DD-PBE0 on HSE06 geometries predicts that Cl on O's site next to Sc on Zr's site in monoclinic ZrO2 [P21/c] (charge -1, spin 1/2, on the O site with 3 Zr at a mean 2.09 Å, about C1 symmetry, nucleus: Zr with 7 O at 2.05 to 2.30 Å, 5.6 Å from the atom with the most spin) (remark: hardly checked against measurements for such a metal; much of the isotropic part may be the PAW potential's error; the isotropic part is numerically unsure by about 3 MHz; the orbital term is left out, and may be large; the isotropic part lacks core polarization) has an isotropic ⁹¹Zr hyperfine coupling a of -5.77 MHz.